crystal, space group, case, method, Ga p-projected share of the lowest unoccupied states of the isolated monolayer [%], Se s-orbital character of the CBM in the freestanding monolayer [%], Se p-projected share of the lowest unoccupied states of the isolated monolayer [%]
trigonal Ga2Se3, "P-3m1, #164", orbitals: Ga Se, r2SCAN+rVV10, 22, 2, 37